DFT results

bare TiN(100) against amorphous Al2O3 terminated by 7.2 OH per nm², initial uptake of bis(ethylbenzene)molybdenum after the inhibitor butanal (100 Pa; a layer with a one-molecule gap in each cell wherever it stays), precursor at 10 Pa by transition-state theory on r2SCAN+rVV10 (no better than guessing on published processes) (remark: this method missed its lab check on sticking probabilities; first steps on ideal surfaces, not a film's selectivity; one patch of a glass that a learned potential made; the limits are for a further step that takes 1 s or no time; the slab has a lower form; this approach missed its lab check on selectivity; uptake on Al2O3 is rough; uptake on TiN(100) is rough) => log₁₀ of uptake rate on TiN(100) over Al2O3 (lower limit, 250 °C) -6.0, log₁₀ of uptake rate on TiN(100) over Al2O3 (lower limit, 350 °C) -4.5, upper limit of log10 of the uptake rate on TiN(100) over that on Al2O3 at 250 °C -3.3, upper limit of log10 of the uptake rate on TiN(100) over that on Al2O3 at 350 °C 0.1